RPBE predicts that a Si dangling bond (backed by three Si, a centre of the Pb family) near the interface of nitrided-SiO2/Si(001) (1.0 Å into the Si from interface 1, total charge 0, reaction: Si• + H2 → Si-H + H) (remark: one path at one site in one model; the released atom ends up bonded, not free; the same calculation in HSE06 missed its lab check) has a forward activation energy of 0.25 eV, a reverse reaction barrier of 0.20 eV and a reaction energy (negative = exothermic) of 0.05 eV.
HISS gives an O dangling bond (backed by one Si) near the interface of SiO2 on the polar faces of 4H-SiC (3.3 Å into the amorphous SiO2 from interface 1, the Si face, (0001), of 4H-SiC against SiO2, total charge 0, reaction: O-H + H′2 → O-H′ + HH′) (remark: one path at one site in one model; the same calculation in HSE06 missed its lab check) a forward activation energy of 3.25 eV, a reverse reaction barrier of 3.32 eV and a reaction energy (negative = exothermic) of -0.07 eV.
RPBE predicts that a dangling bond on a Si atom bound to one other Si and two O atoms in the vicinity of the SiO2 interface on (110) Si0.75Ge0.25 pseudomorphic to Si (1.4 Å into the amorphous SiO2 from interface 1, total charge 0, reaction: Si-H + HF → Si-F + H2) (remark: one path at one site in one model; not checked against measurements) has a forward activation energy of 1.48 eV.